Task: estimate the r2SCAN+rVV10 result for rhombohedral Cs3Tl2Cl9 [R-3c].
Answer: avg. on-site spring constant k of Cs 23 N/m, avg. on-site spring constant k of Tl 149 N/m and avg. on-site spring constant k of Cl 55 N/m

Task: estimate the r2SCAN + spin-orbit coupling result for electrons in cubic Ba2HfZrS6 [Fm-3m] (remark: The undoped crystal's own electrons and holes change the coefficient by 10 μV/K or more up to 10¹⁸ per cm³ at 900 K, and the second set's often at heavier doping and lower temperature too. Those values hang on the gap, and on giving electrons and holes the same relaxation time. r2SCAN usually makes a gap too narrow. HSE06 gives these bands a gap of 1.25 eV).
Answer: Seebeck coefficient at 300 K and a carrier concentration of 1e+18 cm⁻³ -459 μV K⁻¹, Seebeck coefficient at 300 K and a carrier concentration of 1e+19 cm⁻³ -270 μV K⁻¹, Seebeck coefficient at 300 K and a carrier concentration of 1e+20 cm⁻³ -121 μV K⁻¹ and Seebeck coefficient at 300 K and a carrier concentration of 1e+21 cm⁻³ -36 μV K⁻¹